First-principles data

formula, space group, theory, remark, energy of mixing from ZnTlGaO4 and ZnTlAlO4 in the R3m structure [meV/atom]
Zn₃Tl₃AlGa₂O₁₂, Cm, RPBE+U, doubtful: it includes the strain energy of another functional's geometry, -1.711